{"compound": "BaTeF6", "space_group": "Fdd2", "system": "electrons", "method": "r²SCAN + spin-orbit coupling", "remark": "The electrons are so heavy that they may hop rather than move in bands, which the calculation assumes", "maximum power factor per unit relaxation time (PF/τ) at 300 K [×10¹⁰ W/(m K² s)]": 4.4, "maximum power factor per unit relaxation time (PF/τ) at 600 K [×10¹⁰ W/(m K² s)]": 5.3, "maximum power factor per unit relaxation time (PF/τ) at 900 K [×10¹⁰ W/(m K² s)]": 5.1}
{"compound": "BaTe3 (barium tritelluride)", "space_group": "No. 113", "method": "r2SCAN meta-GGA", "NLO coefficient d_powder [pm/V]": 43.7, "d_max for E(2ω) ∥ E(ω) [pm/V]": 59.7, "Miller's delta [pm/V]": 0.040}